[PBEsol] Y2Cr2O3S3 in No. 115: net magnetization = 0.59 μB per atom